## thermal atomic layer deposition of Ir on Ir(111) from IrCl3 and Zn(C2H5)2, with IrCl3 dosed first, doses: 10 Pa for 2 s then 100 Pa for 10 s, with 5 s purges
a mean-field microkinetic model on r2SCAN+rVV10//rev-vdW-DF2 (worse than guessing on published processes) results
remark: this model missed its lab check; the cycles deposit an excess of the co-reactant's metal, off the film's composition; the co-reactant alone keeps depositing its own metal; the outcome rests on a by-product's vapour pressure, which is very unsure
net Ir gain per ALD cycle at a substrate temperature of 200 °C: 16 atoms/nm²
net Ir gain per ALD cycle at a substrate temperature of 300 °C: 25 atoms/nm²

## thermal ALD of IrSi on Si-terminated IrSi(011) (axes b < a < c) from IrCp(CO)2, then SiH2I2, doses: 10 Pa for 2 s then 100 Pa for 10 s, with 5 s purges
a mean-field microkinetic model on optB88-vdW//rev-vdW-DF2 (worse than guessing on published processes) results
remark: this model missed its lab check; growth from the precursor alone may be false; the precursor already loosens a ligand as it lands; the model has no sink for the precursor's carbon, so any that stays limits growth; some by-products' volatility is assumed; self-limited growth, off the film's composition, with solid SiC favoured
net Ir gain per ALD cycle at a substrate temperature of 300 °C: 3.3 atoms/nm²
net Si gain per ALD cycle at a substrate temperature of 300 °C: 5.5 atoms/nm²